[DFT-r2SCAN] Sc3Ru2Cu3Zn4 (space group No. 123), without spin polarization: volume = 15 Å³/atom
[DFT-r2SCAN] BaMn2N2 (space group I4/mmm): energy of formation = -0.7 eV/atom
[r²SCAN+U] K3Ni2O5 (space group No. 2): calculated band gap = 0.9 eV
[r²SCAN+D4] AgBiP2S6 (space group No. 2): density = 4.30 g/cm³, energy above competing phases = -10 meV/atom